the gas-phase dissociation SiMeBr → SiMe + Br was studied in r²SCAN-D4//ωB97X-D3(BJ) (remark: not checked against measurements), where its BDE(0 K) equals 3.86 eV. The etch step *Ga + *OH + HF(g) + HF(g) → *Ga-F + HF(g) + H2O(g) (HF turning OH into H2O, with a second HF as the proton's relay) on GaAs(110), with one OH on each top Ga and one H on each top As (1.35 nm² cell) was studied in RPBE//r²SCAN+rVV10 (remark: not checked against measurements; the surface is metastable, as it has a lower form), where its intrinsic barrier from the adsorbed state equals 0.40 eV, its E_TS − E_separated reactants equals -0.42 eV, its barrier for the reverse step, starting from the adsorbed products equals 0.18 eV and its overall barrier height with desorption, max(E_j − E_i) for state j after state i equals 0.40 eV.